{"formula": "SbTaS₄", "sg": "Cm, no. 8", "xc": "PBE+D3(BJ)", "E_f [eV atom⁻¹]": -0.59}
{"formula": "AgAu₂", "sg": "Immm, no. 71", "xc": "LDA", "remark": "without LO-TO splitting", "top zone-centre optical mode [1/cm]": 159}